First-principles data

When Au on Zn's site in wurtzite ZnO [P63mc] (charge 0, spin 1/2, about Cs symmetry, nucleus: Zn with 4 O at 1.95 to 2.02 Å, 2.97 Å from the atom with the most spin, mean of 2 alike) is calculated with DD-PBE0 on HSE06 geometries (remark: the isotropic part lacks core polarization), the a_iso(⁶⁷Zn) is -7.09 MHz and the b(⁶⁷Zn) (hyperfine convention A∥ = a + 2b) is -0.61 MHz.